compound; space group; method; remark; net moment [μB per atom]
KTl2AsCl6; C2/m; r2SCAN+rVV10; -; 0.00
tetragonal CdF₄Na₂; No. 122; r2SCAN; -; 0.00
orthorhombic AsCoTi; No. 62; r2SCAN+rVV10; -; 0.00
SmFeSb2; P4/nmm; PBE; 4f moments left out; 0.00
hexagonal Mn₂NiS₃; No. 193; r2SCAN; -; 0.00
ScAl(OH)6; R3; r2SCAN+rVV10; -; 0.00
tetragonal Cl₆Cs₂W; No. 139; r2SCAN+rVV10; -; 0.00
orthorhombic Os₅Ta₃; No. 65; PBE; -; 0.00
monoclinic LiO₆SbY₂; No. 14; PBE; -; 0.00
rhombohedral ordered Sr₀.₂Ca₀.₈O; No. 166; r2SCAN; -; 0.00
orthorhombic ordered In₀.₅Ga₀.₅Br; No. 51; r2SCAN+rVV10; -; 0.00
CoAlO(AsO4); C2/c; HSE06; -; 0.00